Simulation summary

Q: What does DFT-r2SCAN give for the ordered Mg0.5Zn0.5S(112) surface (P-4m2)?
A: The ionization energy is 6.50 eV.

Q: What does r²SCAN+rVV10 give for the TlBS2(0001) surface (R-3m)?
A: The ionization energy is 5.65 eV.

Task: estimate the DFT-r2SCAN result for the (110) surface of CdZnTe2 (I-42d).
Answer: ionization energy 5.48 eV

Task: estimate the DFT-r2SCAN result for the (011) surface of Ba5Bi3O (Fmmm).
Answer: ionization energy 2.58 eV

Q: What does DFT-r2SCAN give for the SrCaLaBiO6(010) surface (Pc)?
A: The ionization energy is 5.78 eV.

Q: What does r²SCAN+rVV10 give for the vaterite-type ErBO3(010) surface (C2/c) (remark: 4f levels left out)?
A: The ionization energy is 6.51 eV.

Task: estimate the DFT-PBEsol result for the LN-type ZnSnO3(11-20) surface.
Answer: ionization energy 7.01 eV

Q: What does DFT-r2SCAN give for the (10-12) surface of YGaTeO6 (P-31c)?
A: The ionization energy is 6.84 eV.

Task: estimate the DFT-r2SCAN result for the HfSnO4(11-1) surface (P2/c).
Answer: ionization energy 7.20 eV

Task: estimate the DFT-r2SCAN result for the ScVO4(112) surface (Cmcm).
Answer: ionization energy 7.57 eV

Q: What does r²SCAN+rVV10 give for the (010) surface of BeSiAsP (Cc)?
A: The ionization energy is 5.62 eV.

Task: estimate the r²SCAN+U result for the SrCaNi(PO4)2(01-1) surface (P-1).
Answer: ionization energy 6.67 eV

Task: estimate the DFT-r2SCAN result for the Ge-I(100) surface.
Answer: ionization energy 4.83 eV
When Ge (Fd-3m) is measured, the ionisation energy is 4.74 eV (single crystal, cleaved surface after annealing at 450 K, p-type sample, photoelectric threshold).

Q: What does DFT-r2SCAN give for the (0001) surface of ZrSnO3 (R-3)?
A: The ionization energy is 5.38 eV.

Task: estimate the r²SCAN+rVV10 result for the (111) surface of CaZrTi2O7 (P-1).
Answer: ionization energy 7.00 eV

Q: What does r²SCAN+rVV10 give for the CdBeSe2(010) surface (Pna2_1)?
A: The ionization energy is 6.14 eV.